Crystal & Case & Theory & Remark & ¹⁷O quadrupolar coupling constant CQ [MHz] & Spin-up minus spin-down electron count in the atom's Voronoi cell [electrons] \\
\hline
monoclinic HfO₂ & chromium substitutional on hafnium, charge -1, spin 3/2, about C1 symmetry, nucleus: O with 1 Cr at 2.04 Å and 2 Hf at 2.05 to 2.12 Å, 2.04 Å from the atom with the most spin & r2SCAN on HSE06 geometries & - & -2.60 & 0.017 \\
alpha-quartz SiO₂ & pair made of the fluorine interstitial and the hydrogen interstitial, charge -1, spin 1/2, about C1 symmetry, nucleus: O with 2 Si at 1.57 to 1.68 Å, 2.43 Å from the atom with the most spin & r2SCAN on HSE06 geometries & this charge is never the stable one & -5.05 & 0.046 \\